## rhombohedral Ba₂NF (011̄2) deposited on hexagonal BeO (101̄0)
r2SCAN+rVV10 with HSE06 band edges results
valence band step from BeO to Ba₂NF: 6.42 eV
conduction band step from BeO to Ba₂NF: -1.33 eV

## orthorhombic perovskite NaMgF₃ (001) deposited on orthorhombic Si₂N₂O (110)
r2SCAN+rVV10 with HSE06 band edges results
valence band step from Si₂N₂O to NaMgF₃: -3.72 eV
conduction band step from Si₂N₂O to NaMgF₃: -0.77 eV

## zinc-blende ZnTe (110) deposited on cuprite Cu₂O (110)
r2SCAN+rVV10 with HSE06 band edges results
valence band step from Cu₂O to ZnTe: 0.04 eV
conduction band step from Cu₂O to ZnTe: 0.12 eV

## orthorhombic perovskite NaMgF₃ (001) deposited on rhombohedral LiTaO₃ (112̄0)
r2SCAN+rVV10 with HSE06 band edges results
valence band step from LiTaO₃ to NaMgF₃: -2.47 eV
conduction band step from LiTaO₃ to NaMgF₃: 1.89 eV

## tetragonal AlInP₂ (112) [zincblende (110)] deposited on tetragonal ZnSnP₂ (110), lattice match 2
r2SCAN+rVV10 with HSE06 band edges results
remark: not checked against measurements
valence band step from ZnSnP₂ to AlInP₂: -0.31 eV
conduction band step from ZnSnP₂ to AlInP₂: 0.16 eV

## orthorhombic Zn₂SnO₄ (010) [spinel (110)] deposited on cubic CdSe (110)
r2SCAN+rVV10 with HSE06 band edges results
valence band step from CdSe to Zn₂SnO₄: -1.15 eV
conduction band step from CdSe to Zn₂SnO₄: 0.28 eV

## I-42m Cu2CdSiTe4(001) on Fm-3m CaTe(100)
r2SCAN+rVV10 with HSE06 band edges results
valence band step from CaTe to Cu₂CdSiTe₄: 0.37 eV
conduction band step from CaTe to Cu₂CdSiTe₄: -0.52 eV

## rhombohedral RbErS₂ (101̄4) deposited on cubic PbSe (110)
r2SCAN+rVV10 with HSE06 band edges results
remark: 4f levels left out
valence band step from PbSe to RbErS₂: -1.23 eV

## chalcopyrite CuAlTe₂ (110) deposited on tetragonal CdSnP₂ (110)
r2SCAN+rVV10 with HSE06 band edges results
remark: not checked against measurements
valence band step from CdSnP₂ to CuAlTe₂: 0.26 eV
conduction band step from CdSnP₂ to CuAlTe₂: 1.17 eV

## Pnma BaCl2(001) on F-43m InSb(111)A
r2SCAN+rVV10 with HSE06 band edges results
valence band step from InSb to BaCl₂: -3.50 eV

## cubic GaSb (110) deposited on tetragonal CdSnAs₂ (110)
r2SCAN+rVV10 with HSE06 band edges results
remark: not checked against measurements
valence band step from CdSnAs₂ to GaSb: 0.48 eV
conduction band step from CdSnAs₂ to GaSb: 0.90 eV

## chalcopyrite AgAlTe₂ (110) deposited on chalcopyrite CuInTe₂ (110)
r2SCAN+rVV10 with HSE06 band edges results
remark: not checked against measurements
valence band step from CuInTe₂ to AgAlTe₂: -0.44 eV
conduction band step from CuInTe₂ to AgAlTe₂: 0.69 eV

## rhombohedral MoS₂ (0001) deposited on rhombohedral CaPtF₆ (011̄2)
r2SCAN+rVV10 with HSE06 band edges results
valence band step from CaPtF₆ to MoS₂: 3.19 eV
conduction band step from CaPtF₆ to MoS₂: -0.05 eV

## tetragonal BaSe₃ (100) deposited on zinc-blende ZnTe (111)B
r2SCAN+rVV10 with HSE06 band edges results
valence band step from ZnTe to BaSe₃: -0.59 eV
conduction band step from ZnTe to BaSe₃: -0.76 eV

## antiperovskite Sr₃BiN (110) deposited on orthorhombic Sb₂S₃ (101)
r2SCAN+rVV10 with HSE06 band edges results
valence band step from Sb₂S₃ to Sr₃BiN: 1.69 eV
conduction band step from Sb₂S₃ to Sr₃BiN: 0.63 eV

## zinc-blende AlSb (110) deposited on tetragonal CdZnTe₂ (112) [zincblende (110)]
r2SCAN+rVV10 with HSE06 band edges results
remark: not checked against measurements
valence band step from CdZnTe₂ to AlSb: 0.30 eV
conduction band step from CdZnTe₂ to AlSb: 0.32 eV

## orthorhombic Ca₂SiO₄ (100) deposited on rhombohedral AlF₃ (112̄0)
r2SCAN+rVV10 with HSE06 band edges results
valence band step from AlF₃ to Ca₂SiO₄: 3.95 eV
conduction band step from AlF₃ to Ca₂SiO₄: -0.86 eV

## tetragonal Pb₂ZrTiO₆ (100) [perovskite (110)] deposited on orthorhombic InBr (110)
r2SCAN+rVV10 with HSE06 band edges results
valence band step from InBr to Pb₂ZrTiO₆: -2.43 eV

## InSe (0001) (P6₃/mmc) deposited on trigonal Pr₂O₂Se (0001)
r2SCAN+rVV10 with HSE06 band edges results
remark: 4f levels left out
valence band step from Pr₂O₂Se to InSe: -1.06 eV
conduction band step from Pr₂O₂Se to InSe: -2.94 eV

## cubic Na₂Se (111) deposited on rhombohedral GeSb₂Te₄ (0001)
r2SCAN+rVV10 with HSE06 band edges results
valence band step from GeSb₂Te₄ to Na₂Se: -0.65 eV

## cubic BP (110) deposited on zinc-blende AlSb (110)
r2SCAN+rVV10 with HSE06 band edges results
valence band step from AlSb to BP: 0.30 eV
conduction band step from AlSb to BP: 0.70 eV

## monoclinic Cu₂SiSe₃ (010) deposited on cubic RbCaF₃ (110)
r2SCAN+rVV10 with HSE06 band edges results
valence band step from RbCaF₃ to Cu₂SiSe₃: 5.17 eV
conduction band step from RbCaF₃ to Cu₂SiSe₃: -2.13 eV

## rhombohedral RbDyO₂ (0001) deposited on tetragonal InGaSb₂ (112) [zincblende (110)]
r2SCAN+rVV10 with HSE06 band edges results
remark: 4f levels left out
valence band step from InGaSb₂ to RbDyO₂: -0.42 eV
conduction band step from InGaSb₂ to RbDyO₂: 4.50 eV

## F-43m GaP(110) on Pnma PrScO3(100)
r2SCAN+rVV10 with HSE06 band edges results
remark: 4f levels left out
valence band step from PrScO₃ to GaP: 2.70 eV
conduction band step from PrScO₃ to GaP: -1.15 eV